Computed values

Pt2Sn3 (P63/mmc), W_Sn (10-fold site), x_W = 16.7%
functional: mBEEF
density of states within about 0.4 eV of the Fermi level: 0.452 states/eV per atom

BiAsSe (C2/m)
functional: r2SCAN+D3(BJ)
theoretical band gap: 0.00 eV